According to r²SCAN + T-matrix and Boltzmann transport, a substitutional Cu impurity at the C site in 4H-SiC (P6<sub>3</sub>mc) (4H, C(k) site, q = +3, off-center Cu, no phonon-carrier scattering, n<sub>def</sub> = 1×10²⁰ cm⁻³, orientational average) (remark: this method missed its lab check on dopants that give free carriers; the defect's scattering is probably a little low; may not be converged in the phonon mesh) has a relative lowering of the 300 K lattice thermal conductivity of 66 % and an excess thermal resistivity at room temperature of 4.4 m K/kW.